{"compound": "the gas-phase reaction Al(EtCp)(CH3)2 → AlH(CH3)2 + cyclo[C(CHCH3)CHCHCHCH]", "method": "optB88-vdW//PBE0-D3(BJ)", "remark": "the same calculation in ωB97M-V missed its lab check on main-group barriers; the saddle lies below the separated products; a bond opens before this saddle, over an unknown barrier", "Eyring activation enthalpy at 298 K (single step) [kJ/mol]": 129.0}
{"compound": "gas-phase reaction Pt(CH3)2(CO)2 → Pt(CO)2 + C2H6", "method": "optB88-vdW//PBE0-D3(BJ)", "remark": "the same calculation in ωB97M-V missed its lab check on main-group barriers", "Eyring activation enthalpy at 298 K (single step) [kJ/mol]": 172.5}
{"compound": "gas-phase reaction Zr(N(CH3)2)3Cp → Zr(CH3NCH2)(N(CH3)2)Cp + HN(CH3)2", "method": "PBE0-D3(BJ)", "remark": "the same calculation in ωB97M-V missed its lab check on main-group barriers; the saddle lies below the separated products", "Eyring activation enthalpy at 298 K (single step) [kJ/mol]": 115.6, "activation entropy at 298 K and 1 bar (one step) [J/(mol K)]": -20}
{"compound": "gas-phase reaction MoO2Cl2 + NH3 → MoO2Cl(NH2) + HCl", "method": "ωB97M-V//PBE0-D3(BJ)", "remark": "not checked against measurements; the barrier from the reactants' complex may be much higher", "Δ‡H (one step, 298 K, from separated reactants) [kJ/mol]": 70.0, "ΔG^‡ at 298 K, 1 bar for one step, referenced to isolated reactants [kJ/mol]": 112, "ΔG^‡ at 500 K, 1 bar for one step, referenced to isolated reactants [kJ/mol]": 141, "ΔG^‡ at 700 K, 1 bar for one step, referenced to isolated reactants [kJ/mol]": 170}
{"compound": "gas-phase oxidative addition CuCp + Si2H6 → Cu(SiH3)2Cp", "method": "PBE0-D3(BJ)//ωB97X-D3(BJ)", "remark": "the same calculation in ωB97M-V missed its lab check on activation energies", "ΔH‡(298 K) relative to separated reactants on the singlet surface [kJ/mol]": -99.0}
{"compound": "the gas-phase reaction HCl + Si(OH)(OSiH3)3 → H2O + SiCl(OSiH3)3", "system": "second reactant: a molecular model of a lone silanol; surface modeled: silica", "method": "ωB97M-V//ωB97X-D3(BJ)", "remark": "not checked against measurements", "ΔH‡(298 K) relative to separated reactants on the singlet surface [kJ/mol]": 76.8}
{"compound": "gas-phase reaction ZrCl3(NiPr2) → ZrHCl3 + iPrN=CMe2", "method": "r²SCAN-D4//PBE0-D3(BJ)", "remark": "not checked against measurements; the saddle lies below the separated products", "one-step enthalpy of the transition state relative to the reactants at 298 K [kJ/mol]": 162.8}
{"compound": "gas-phase reaction Ni(EtCp)2 → NiH(EtCp) + cyclo[C(CHCH3)CHCHCHCH]", "method": "PBE0-D3(BJ)//ωB97M-V", "remark": "the same calculation in ωB97M-V missed its lab check on main-group barriers; the saddle lies below the separated products; a bond opens before this saddle, over an unknown barrier", "Eyring activation enthalpy at 298 K (single step) [kJ/mol]": 223.6}